Computed values

| Formula | Space group | System | Method | Remark | Result |
|---|---|---|---|---|---|
| alpha-quartz SiO2 | P3221 | C on Si's site next to Ge on Si's site, charge +1, spin 1/2, about C1 symmetry, nucleus: Ge with 4 O at 1.71 to 1.82 Å, part of the defect, 4.14 Å from the atom with the most spin | r2SCAN on HSE06 geometries | - | quadrupole coupling eQVzz/h of ⁷³Ge -55.0 MHz; net spin on the atom (in its Voronoi cell) 0.000 electrons |
| Ir | Fm-3m | Pd on Ir's site at the intrinsic stacking fault on (111) | DFT (r2SCAN) | not checked against measurements | segregation energy (on the site nearest the fault plane, negative if bound) -0.143 eV |
| 4H-SiC | - | O–C defect pair (O_i–C_i), 4H polytype, charge 0, on the C site with 4 Si at 1.88 to 1.90 Å, atom: Si with 1 O at 1.66 Å and 3 C at 1.84 to 1.86 Å, 1.7 Å from the defect | PBEsol ΔSCF on r2SCAN geometries | such values missed their lab check; the frozen core may make Si's shifts 10 to 20% too large | core-level Si 2p binding-energy shift (relative to the same site in the perfect crystal) 0.66 eV; core-level Si 2p binding-energy shift (relative to the mean over Si's sites in the perfect crystal) 0.68 eV |
| aqueous-phase oxidation by the HO2⁻ anion of the Si–H bond in SiGe modeled as a Si(GeH3)(SiH3)(OH)–H cluster | - | stepwise oxidation mechanism, 3 additional explicit waters, etchant concentration 1 mol/L | r2SCAN-D4/SMD//B3LYP-D4 | this method missed its lab check | Gibbs energy barrier at 25 °C (largest rise from the reactants or any minimum reached first) 33.9 kJ/mol; log10 of the Eyring rate per bond in s⁻¹ (25 °C, 1 mol/L of etchant) 6.9 |
| HfO2 | Pca21 | Si migration by the vacancy mechanism, path: the lowest for long-range travel along one line, on Hf's site, paired with a vacancy of Hf, charge -4 | DFT (r2SCAN) | not checked against measurements | migration barrier 3.53 eV |
| carbon-doped oxide (SiCOH) with one CH3 for every three Si (amorphous Si30C10O55H30 model) | - | one Cl2 molecule, bottleneck site of one supercell, within a ring formed by 13 Si and 13 O atoms, centred 1.66 Å from the closest atom of the undistorted network, shortest contact Cl···H = 2.61 Å | transition-state theory on r2SCAN+rVV10 | not checked against measurements; the glass is a bond-switching model; a lower path may be missing; uncertain by an order of magnitude or more; a real film may be far more permeable | log10 of the permeability in mol/(m s Pa) (that cell's, dilute gas, 200 °C) -23.0; log10 of the permeability in mol/(m s Pa) (that cell's, dilute gas, 400 °C) -20.7 |
| amorphous Ga2O3 | - | Ga atom (bonded to 5 O; 3.34 Å from the defect) at an O vacancy (charge 0; the missing O was bonded to 3 Ga; nearest metals Ga at 1.3 Å, Ga at 1.7 Å, Ga at 2.4 Å, Ga at 3.3 Å and Ga at 3.7 Å) | LAK on r2SCAN geometries | such values missed their lab check; a learned potential made the glass | quadrupole coupling C_Q of ⁷¹Ga 12.4 MHz |
| Si-O bond-breaking step in wet etching of low-k SiCOH (modeled by the Si(OSiH3)2(CH3)-OSiH3 cluster) by HCl in water | - | 1 M pre-complexed etchant, +3 explicit H2O, associative route, alternative to the lowest route found | ωB97M-V/SMD//B3LYP-D4 | this method missed its lab check | Gibbs energy barrier at 25 °C (largest rise from the reactants or any minimum reached first) 90.5 kJ/mol |